the gas-phase dissociative electron attachment e⁻ + CF3COMe → CH3C(O)CF2⁻ + F, parent molecule: 1,1,1-trifluoroacetone | r2SCAN-D4//ωB97X-D3(BJ) (remark: not checked against measurements) | minimum energy thermochemically required for the reaction at 0 K: 3.32 eV
product complex for the gas-phase ligand-exchange reaction Ir(CH2CHCH2)(CO)3 + Si2H6 → IrH(CO)3 + CH2CHCH2SiH2SiH3, singlet | PBE0-D3(BJ)//ωB97X-D3(BJ) (remark: not checked against measurements) | ΔH_298 with respect to the isolated reactants: -74.5 kJ/mol
the gas-phase reaction Ga(OEt)3 + H2S → Ga(OEt)2(SH) + EtOH | CCSD(T)//PBE0-D3(BJ) (remark: not checked against measurements; the reactants first form a complex; the barrier from the reactants' complex may be much higher) | enthalpy of activation at 298 K (one step, relative to separated reactants): -17.5 kJ/mol
orthorhombic copper germanide, with the a axis shorter than b | RPBE + Boltzmann transport (remark: the same calculation in r2SCAN missed its lab check) | electron-phonon resistivity at 295 K along [100]: 7.70 μΩ·cm | ρb(295 K), phonon-limited: 9.37 μΩ·cm | electron-phonon resistivity at 295 K along [001]: 11.8 μΩ·cm | average electrical resistivity over crystal directions at 295 K, phonon scattering only: 9.33 μΩ·cm
OH-terminated amorphous SiO2 (4.1 OH nm⁻²), 1,3-diisopropylimidazol-2-ylidene adsorbed, 1.45 nm² cell | transition-state theory on optB88-vdW//r2SCAN+rVV10 (remark: not checked against measurements; one patch of a glass that a learned potential made; the slab has a lower form) | activation energy of non-dissociative desorption at 250 °C (Arrhenius): 1.74 eV | log10 k_des (k_des in s⁻¹) for desorption of the intact molecule at 150 °C: -2.5 | log10 k_des (k_des in s⁻¹) for desorption of the intact molecule at 250 °C: 1.5 | log10 k_des (k_des in s⁻¹) for desorption of the intact molecule at 350 °C: 4.2 | log10 k_des (k_des in s⁻¹) for desorption of the intact molecule at 450 °C: 6.1
I/NiAl(110) adlayer system with atomic I on the mixed Al/Ni termination, 0.94 nm² cell | rev-vdW-DF2 | surface work function at 4.3 adsorbates/nm²: 4.27 eV | average Bader charge per adsorbate at a coverage of 4.3 nm⁻²: -0.40 e | surface work function at 5.3 adsorbates/nm²: 4.45 eV | average Bader charge per adsorbate at a coverage of 5.3 nm⁻²: -0.44 e | surface work function at 6.4 adsorbates/nm²: 4.54 eV | average Bader charge per adsorbate at a coverage of 6.4 nm⁻²: -0.45 e
gaseous c-C4H8, name: cyclobutane | binary-encounter-Bethe (BEB) theory on Hartree-Fock orbitals with an ωB97M-V threshold | maximum of the total ionization cross section σ_ion(E) for electron collisions: 10.5 Å²
I atom elimination from MgClI upon gas-phase electron capture to leave the MgCl⁻ anion | ωB97M-V//ωB97X-D3(BJ) (remark: not checked against measurements) | minimum energy thermochemically required for the reaction at 0 K: 1.76 eV